Calculated properties

When a substitutional Zn impurity at the Ni site (site 2 of 2) in alpha-NiMoO4 (space group C2/m) (on 1 of 4 sublattice sites) is calculated with MVS, the total spin moment per cell is 6 μB and the maximum atom-resolved spin moment is 1.667 μB.

When cubic MgCu3O4 (space group Pm-3m) is calculated with PBEsol+D3 (remark: doubtful: it includes the strain energy of another functional's geometry), the heat of formation is -1.06 eV atom⁻¹.

We ran mBEEF on the rhombohedral Hf2C (11-20) surface (space group R-3m) (d_slab = 4.9 Å) (remark: doubtful: the average over energy may be far from the value at the Fermi level itself, and can even change the other way) and found that its average DOS within approximately ±0.2 eV of the Fermi level is 0.802 states/eV per atom.

When the trigonal Sr2Ni3 (11-20) surface (space group P-3m1) (d_slab = 8.1 Å) is calculated with AM05 (remark: doubtful: it includes the strain energy of another functional's geometry), the surface energy per unit area is 1.20 J/m^2.

We ran PET-OMAD-S (machine-learned potential) on tetragonal In2PAs (space group P4/mmm) and found that its arithmetic mean of the Voigt and Reuss shear moduli is 31.52 GPa, its Hill-averaged Young's modulus is 82.06 GPa, its elastic stiffness constant C11 is 109.2 GPa, its elastic stiffness constant C12 is 72.84 GPa, its elastic stiffness constant C13 is 25.10 GPa and its elastic stiffness constant C33 is 156.7 GPa.

We ran DFT-PBEsol on Pd substituting for Pt in Ta3Pt (space group Pm-3n) (1 in 8) and found that its substitutional energy is 0.99 eV.

When Cu2SbPS6 (space group Cm) is calculated with MACE-MPA-0 (machine-learned potential) (remark: doubtful: the cell and its end members may not have kept one structure), the excess enthalpy over a mechanical mixture of C2/m CuPS3 and C2/m CuSbS3 is -5.932 meV per atom.

When the (110) surface of SnPtO4 (space group I41md) (6.9 Å film) is calculated with DFT-HSE06, the average nearest-neighbor distance is 1.974 angstrom, the z_max − z_min of the slab's atomic positions is 6.632 angstrom and the separation of the closest pair of atoms is 1.947 angstrom.

When a substitutional Pt impurity at the Ir site (next to 4 Ir, 6 Ta and 2 W) in orthorhombic Ta3WIr4 (space group Pmmm) (on 1 of 16 sublattice sites) is calculated with DFT-r2SCAN, the average DOS within approximately ±0.4 eV of the Fermi level is 0.584 states/eV per atom.

We ran RS-DDH on Ta substituting for Zn (site 3 of 3) in 6H-ZnS (space group P63mc) (1 in 18) (remark: doubtful: the moment doesn't fit the electron count, so bands are partly filled on this k-mesh) and found that its calculated max. energy gap near EF is 1.742 eV, its calculated ε(lowest unoccupied) − ε(highest occupied) is 0.000 eV, its total spin moment per cell is 1.5 μB and its maximum atom-resolved spin moment is 0.895 μB. In experiments on undoped ZnS (6H, P63mc), the band gap is 3.84 eV.

We ran rMS-RPBEl on the cubic SrLaCoH6 (1 1 0) surface (space group F-43m) (d_slab = 5.1 Å) (remark: doubtful) and found that its work function φ is 2.64 eV.

When a substitutional Pt impurity at the Rh site (11-fold site) in hexagonal ScRh6P4 (space group P-6) (on 1 of 18 sublattice sites) is calculated with r²SCAN+SOC (remark: doubtful: it includes the strain energy of another functional's geometry), the substitutional energy is 0.63 eV.

When monoclinic Cs2AuCuSe2 (space group C2/m) is calculated with SG4, the calculated Eg is 1.53 eV.

When monoclinic Ga3AlP2As2 (space group Pm) is calculated with PET-OMat-S (machine-learned potential), the volume per atom is 22.2 Å3/atom.

When a substitutional Bi impurity at the W site in tetragonal W2B (space group I4/mcm) (on 1 of 16 sublattice sites) is calculated with DFT-r2SCAN, the substitutional energy is 5.54 eV.

When the hexagonal LuCuIn (10-10) surface (space group P-62m) (d_slab = 12.6 Å) is calculated with DFT-HSE06 (remark: doubtful), the average DOS within approximately ±0.2 eV of the Fermi level is 0.462 states/eV per atom.

When a neutral Sr-on-Tl antisite (site 2 of 2) in SrTl2SnCl6 (space group R3) (30-atom cell) is calculated with DFT (LDA), the total spin moment per cell is 1 μB and the maximum atom-resolved spin moment is 0.210 μB.

We ran TM on hexagonal Ce3CoAlS7 (space group P63) (remark: doubtful) and found that its average DOS within approximately ±0.4 eV of the Fermi level is 0.793 states/eV per atom and its maximum atom-resolved spin moment is 1.747 μB.

When P substituting for O (3-fold site) in cotunnite HfO2 (space group Pnma) (1 in 16) is calculated with DFT-HSE06, the lattice parameter a is 5.671 angstrom, the unit-cell parameter b is 3.343 angstrom, the unit-cell parameter c is 6.589 angstrom, the average bond length at the dopant site (3 nearest neighbors) is 2.503 angstrom and the lattice volume change on a per-atom basis is 5.191 %.

We ran DFT-PBEsol on monoclinic IrPt2B2 (space group C2/m) and found that its volume per atom is 11.9 Å3/atom.

We ran HSE12 on Zr2Ti2N3 (space group C2/m) and found that its calculated Eg is 0.00 eV.

We ran DFT-HSE06 on orthorhombic Cu4Mg2SiGeS8 (space group Amm2) and found that its calculated Eg is 2.41 eV.

When the neutral In self-interstitial in monoclinic Mg7In (space group C2/m) (32 atoms/cell) is calculated with DFT-r2SCAN, the average DOS within approximately ±0.4 eV of the Fermi level is 0.370 states/eV per atom.

When a neutral Pb-site vacancy (site 2 of 4) in triclinic Pb8S4Se3Te (space group P-1) (32 atoms/cell) is calculated with DFT-HSE06, the calculated max. energy gap near EF is 0.997 eV and the calculated ε(lowest unoccupied) − ε(highest occupied) is 0.000 eV.